SevenNet-0 (machine-learned potential) predicts that BaIrF6 (R-3m, rhombohedral) has an elastic modulus C44 of 13.44 GPa, an isotropic Poisson ratio (VRH) of 0.382, a longitudinal wave velocity of the polycrystalline aggregate of 3.254 km s⁻¹, a transverse sound velocity vt of the polycrystalline aggregate of 1.423 km s⁻¹ and a θD^el of 191.6 K. DFT (PBEsol) predicts that Hf2NiSn3 (R-3m, rhombohedral) has an elastic modulus C44 of 45.87 GPa, an isotropic Poisson ratio (VRH) of 0.317, a longitudinal wave velocity of the polycrystalline aggregate of 4.027 km s⁻¹, a transverse sound velocity vt of the polycrystalline aggregate of 2.083 km s⁻¹ and a θD^el of 258.0 K. DFT (PBEsol) predicts that Nb3Co (Fm-3m, cubic) has an elastic modulus C44 of 70.96 GPa, an isotropic Poisson ratio (VRH) of 0.320, a longitudinal wave velocity of the polycrystalline aggregate of 5.862 km s⁻¹, a transverse sound velocity vt of the polycrystalline aggregate of 3.016 km s⁻¹ and a θD^el of 403.3 K. PET-OMat-S (machine-learned potential) gives HfNbInAl (P4mm, tetragonal) an elastic modulus C44 of 70.71 GPa, an isotropic Poisson ratio (VRH) of 0.349, a longitudinal wave velocity of the polycrystalline aggregate of 4.411 km s⁻¹, a transverse sound velocity vt of the polycrystalline aggregate of 2.122 km s⁻¹ and a θD^el of 265.1 K. SevenNet-0 (machine-learned potential) predicts that LuSnSbO6 (P312, trigonal) has an elastic modulus C44 of 75.03 GPa, an isotropic Poisson ratio (VRH) of 0.293, a longitudinal wave velocity of the polycrystalline aggregate of 5.551 km s⁻¹, a transverse sound velocity vt of the polycrystalline aggregate of 3.004 km s⁻¹ and a θD^el of 424.5 K. MACE-MPA-0 (machine-learned potential) gives BaNiBiO6 (P312, trigonal) an elastic modulus C44 of 29.80 GPa, an isotropic Poisson ratio (VRH) of 0.331, a longitudinal wave velocity of the polycrystalline aggregate of 4.532 km s⁻¹, a transverse sound velocity vt of the polycrystalline aggregate of 2.279 km s⁻¹ and a θD^el of 304.6 K. DFT-LDA gives ordered Hg0.5Cd0.5S0.5Se0.5 (R3m, rhombohedral) an elastic modulus C44 of 13.51 GPa, an isotropic Poisson ratio (VRH) of 0.376, a longitudinal wave velocity of the polycrystalline aggregate of 3.486 km s⁻¹, a transverse sound velocity vt of the polycrystalline aggregate of 1.554 km s⁻¹ and a θD^el of 175.9 K. PET-OMat-S (machine-learned potential) predicts that BeCd2HgTe4 (I-42m, tetragonal) has an elastic modulus C44 of 23.20 GPa, an ω_max(Γ) of the simulation cell of 410.8 cm⁻¹, an alloy formation enthalpy from the I-42m parent compounds BeCd3Te4 and BeHg3Te4 of 0.616 meV atom⁻¹, an isotropic Poisson ratio (VRH) of 0.307, a longitudinal wave velocity of the polycrystalline aggregate of 3.191 km s⁻¹ and a transverse sound velocity vt of the polycrystalline aggregate of 1.682 km s⁻¹.